- a free-standing (111) film of 2 cation layers cut from cubic (fluorite, Fm-3m) CeO2, bare: r2SCAN+rVV10 (remark: not checked against measurements) tensile (+) or compressive (−) surface stress along the cell's 7.67 Å axis 3.55 N/m, in-plane surface stress normal to the 7.67 Å lattice vector (positive = tensile) 3.55 N/m, magnitude of the surface shear stress along the 7.67 Å cell edge 0.00 N/m